[EAM (force field)] trigonal Fe₄MoTa (space group P3̄m1): shear modulus (Hill average) = 87.94 GPa, Young's modulus (Hill average) = 232.3 GPa, elastic constant C11 = 345.5 GPa, elastic constant C12 = 155.5 GPa, elastic constant C13 = 151.2 GPa, elastic constant C33 = 340.1 GPa